thermal ALD of rhodium films on Rh(111) from RhH(CO)₄, with O₃ as the second reactant, doses: 10 Pa for 2 s then 100 Pa for 10 s, with 5 s purges by a mean-field microkinetic model on optB88-vdW//rev-vdW-DF2 (worse than guessing on published processes) (remark: this model missed its lab check; the model has no sink for the precursor's carbon, so any that stays limits growth) → lowest temperature of the ALD window (scanned from 50 to 400 °C) 50 °C
thermal Ru ALD on Ru(101̄5) (Ru(C₆H₆)(CHD)/purge/O₃/purge/H₂/purge), doses: 10 Pa for 2 s then 100 Pa for 10 s then 100 Pa for 10 s, with 5 s purges, chd: 1,3-cyclohexadiene by a mean-field microkinetic model on r²SCAN+rVV10//rev-vdW-DF2 (worse than guessing on published processes) (remark: this model missed its lab check; every site acts as a step edge in the model; the precursor already loosens a ligand as it lands; the model has no sink for the precursor's carbon, so any that stays limits growth; the window has gaps) → lowest temperature of the ALD window (scanned from 50 to 400 °C) 50 °C
thermal ALD of molybdenum films on Mo(110) from MoBr₄, with SiH₄ as the second reactant, doses: 10 Pa for 2 s then 100 Pa for 10 s, with 5 s purges by a mean-field microkinetic model on optB88-vdW//rev-vdW-DF2 (worse than guessing on published processes) (remark: this model missed its lab check; some by-products' volatility is assumed) → lowest temperature of the ALD window (scanned from 50 to 400 °C) 250 °C, highest temperature of the ALD window (scanned from 50 to 400 °C) 400 °C
thermal ALD Ir on Ir(111) (precursor Ir(EtCp)(CO)2, reactant gas H₂), doses: 10 Pa for 2 s then 100 Pa for 10 s, with 5 s purges by a mean-field microkinetic model on r²SCAN+rVV10//rev-vdW-DF2 (worse than guessing on published processes) (remark: this model missed its lab check; the precursor already loosens a ligand as it lands; the model has no sink for the precursor's carbon, so any that stays limits growth) → lowest temperature of the ALD window (scanned from 50 to 400 °C) 325 °C